SrAg2SnS3Se (P1), -1.5% uniaxial strain parallel to [010] / optPBE-vdW / mean atomic volume 26 Å³/atom
InGaAlTe4 (indium gallium aluminum telluride) (P-4), ordering with P-4 symmetry, 67% of pairs unlike / DFT (PBEsol) / heat of formation -0.2 eV atom⁻¹
Y4LuP5 (yttrium lutetium phosphide) (I4/m), (001) biaxial strain, ε = +2% / DFT (PBEsol) / calculated E_gap 0.0 eV
Cs2Rb2HgSb2 (cesium rubidium mercury antimonide) (R-3m), (0001) biaxial strain, ε = -2% / RS-DDH / calculated E_gap 1.6 eV
YFeGe (yttrium iron germanide) (P4/nmm) / DFT (LDA) / density of states within about 0.2 eV of the Fermi energy 1.036 states/eV per atom
Cs2InBr5 (P4/mmm) / DFT (LDA) / heat of formation -1.7 eV atom⁻¹
MnFe4Pt3Pd4 intermetallic (Pmmm) / DFT (r2SCAN) (remark: not the ground state) / magnetic moment per atom 1.6 μ_B/atom
Pd9Ni2Se (palladium nickel selenide) (P4/mmm) / hybrid DFT (HSE06) (remark: doubtful) / magnetic moment per atom 0.5 μ_B/atom
CaNbS3 (calcium niobium sulfide) (Pm-3m) / hybrid DFT (HSE06) / calculated E_gap 0.0 eV
copper(I) ferrite (C2/m) / DFT (PBEsol) / calculated E_gap 0.0 eV; vs measured: CuFeO2 (R-3m): band gap = 1.5 eV (p-type)
TaW2Ti4Cu2 (C2/m) / MACE-MPA-0 (machine-learned potential) / heat of formation 0.0 eV atom⁻¹
Ca2ZnIn2 (C2/m) / DFT (r2SCAN) / ρ_calc 4.672 g/cm^3 / average nearest-neighbor distance 2.936 Å / a-axis length 11.39 Å / b lattice parameter 4.640 Å / c 11.31 Å / conventional unit-cell parameter β 116.8 °